Calculations on Hf2PSn (R3m) with r2SCAN yield a reflectance (450 nm) of 48 %, a reflectance (550 nm) of 48 %, a reflectance (633 nm) of 49 % and a reflectance (650 nm) of 49 %.

With r2SCAN, we obtain for As4GaSiZn2 (I-42m) a reflectance (450 nm) of 31 %, a reflectance (550 nm) of 24 %, a reflectance (633 nm) of 18 % and a reflectance (650 nm) of 17 %.

Calculations on CuHf4Ni3 (Pmm2) with r2SCAN yield a reflectance (450 nm) of 48 %, a reflectance (550 nm) of 52 %, a reflectance (633 nm) of 52 % and a reflectance (650 nm) of 53 %.

Calculations on Rh6TiV (P4/mmm) with r2SCAN yield a reflectance (450 nm) of 74 %, a reflectance (550 nm) of 71 %, a reflectance (633 nm) of 70 % and a reflectance (650 nm) of 71 %.

Calculations on As3Ba2Pd4Sb (P-4m2) with r2SCAN yield a reflectance (450 nm) of 23 %, a reflectance (550 nm) of 42 %, a reflectance (633 nm) of 57 % and a reflectance (650 nm) of 59 %.

With r2SCAN, we obtain for Hg2K2ORb2 (C2/m) a reflectance (450 nm) of 23 %, a reflectance (550 nm) of 25 %, a reflectance (633 nm) of 30 % and a reflectance (650 nm) of 31 %.

With r2SCAN, we obtain for Rh2SiTa (I4/mmm) a reflectance (450 nm) of 50 %, a reflectance (550 nm) of 52 %, a reflectance (633 nm) of 50 % and a reflectance (650 nm) of 50 %.

With r2SCAN, we obtain for CMgNb2 (P63/mmc) a reflectance (450 nm) of 42 %, a reflectance (550 nm) of 52 %, a reflectance (633 nm) of 53 % and a reflectance (650 nm) of 53 %.

Calculations on Ge4Pd (Ccce) with r2SCAN yield a reflectance (450 nm) of 69 %, a reflectance (550 nm) of 67 %, a reflectance (633 nm) of 66 % and a reflectance (650 nm) of 66 %.

With r2SCAN, we obtain for Sr2Ir2In (Immm) a reflectance (450 nm) of 41 %, a reflectance (550 nm) of 49 %, a reflectance (633 nm) of 51 % and a reflectance (650 nm) of 50 %.

Calculations on AuCu2Zn5 (Fmmm) with r2SCAN yield a reflectance (450 nm) of 68 %, a reflectance (550 nm) of 73 %, a reflectance (633 nm) of 73 % and a reflectance (650 nm) of 74 %.

With r2SCAN, we obtain for AuZn (P213) a reflectance (450 nm) of 73 %, a reflectance (550 nm) of 72 %, a reflectance (633 nm) of 72 % and a reflectance (650 nm) of 72 %.